DFT results

Y on Al's site at the intrinsic stacking fault on (111) in AlP [F-43m] (charge 0, relative to its site in the bulk) was studied in r2SCAN (VASP) (remark: not checked against measurements), where its site energy (0.4 Å from the fault's middle towards the cation face, in hexagonal stacking) equals -0.161 eV, its site energy (2.8 Å from the fault's middle towards the anion face, in hexagonal stacking) equals -0.035 eV, its site energy (3.6 Å from the fault's middle towards the cation face, in cubic stacking) equals -0.133 eV, its site energy (5.9 Å from the fault's middle towards the anion face, in cubic stacking) equals 0.001 eV and its site energy (9.9 Å from the fault's middle towards the cation face, in cubic stacking) equals -0.001 eV. Gallium on an indium site at a coherent twin boundary (CTB) on (111) in indium phosphide InP [F-43m] (rotation twin boundary, defect charge 0, with respect to the same defect in the bulk) was studied in HSE06 on r2SCAN geometries (VASP) (remark: not checked against measurements), where its site energy (1.3 Å from the fault's middle towards the anion face, in hexagonal stacking) equals 0.016 eV and its site energy (2.1 Å from the fault's middle towards the cation face, in cubic stacking) equals 0.001 eV.